## SiTiOx glass (Si:Ti = 95:5)
DFT-r2SCAN results
remark: a learned potential made the glass
ΔEf: -2.934 eV per atom

## S0.464As0.41Te0.076Ge0.05 glass
r²SCAN+D3 results
remark: a learned potential made the glass
ΔEf: -0.0594 eV per atom